DFT results

Compound, Symmetry, Case, Theory, Remark, Ionization energy [eV]
TlAlI4, "P2_1/c, monoclinic", "(0 1 0) surface, outermost layer I (out of AlI2), subsurface I, AlI (out of AlI2) and I, from the bulk band edges", r²SCAN+rVV10, -, 6.6
NiP4O11, "P2_1/c, monoclinic", "(0 1 0) surface, outermost layer O, subsurface O and O, from the bulk band edges", HSE, -, 9.6
As2Se2S, "R-3m, rhombohedral", "(10-14) surface, outermost layer As, subsurface Se, from the bulk band edges", r²SCAN+rVV10, -, 5.1
Sr2RhSbO6, "P2_1/c, monoclinic", "(0 0 1) surface, outermost layer 2 O, subsurface RhSb, from the bulk band edges", r²SCAN, -, 5.3
Ag3PdF7, "Cm, monoclinic", "(1 1 0) surface, outermost layer F, subsurface Ag, F and F, from the bulk band edges", HSE, -, 7.3
PN2H, "P2_12_12_1, orthorhombic", "(0 1 0) surface, outermost layer H, subsurface N and N, from the bulk band edges", HSE, -, 8.2
LaInF6, Fm-3m, "(210) surface, ending in F over F and LaInF2, from the bulk band edges", r²SCAN, -, 9.5
monoclinic SrNb2O6, -, "(0 1 2) surface, outermost layer 2 O, subsurface SrO2, from the bulk band edges", HSE, -, 7.3
LiDyP4O12, "C2/c, monoclinic", "(1 1 0) surface, outermost layer half a layer of P2O4, subsurface O, from the bulk band edges", r²SCAN, 4f levels left out, 8.6
Gd3CI3, P21/m, "(100) surface, ending in 2 I over Gd, from the bulk band edges", r²SCAN+rVV10, -, 3.3
BaSr2GaO4F, "I4/mcm, tetragonal", "(1 1 2) surface, outermost layer half a layer of Ga2F2, subsurface O, from the bulk band edges", HSE, -, 5.9
BaAs2, "Pc, monoclinic", "(0 1 1) surface, outermost layer As, subsurface Ba, from the bulk band edges", r²SCAN+rVV10, -, 3.8
Ca2Al(SO4)2ClF2·4H2O, I4/m, "(100) surface, ending in 2 H (out of O2H2) over O, 2 O (out of O2H2) and 2 H, from the bulk band edges", r²SCAN, -, 7.7
Y2GeO5, "C2/c, monoclinic", "(1 0 -1) surface, outermost layer O, subsurface O and Y, from the bulk band edges", r²SCAN, -, 7.4
ordered In0.5Al0.5P, "P-4m2, tetragonal", "(1 0 0) surface, outermost layer AlP, subsurface InP, from the bulk band edges", HSE, -, 5.9
BaC2, C2/c, "(10-1) surface, ending in C over Ba, from the bulk band edges", r²SCAN, -, 4.7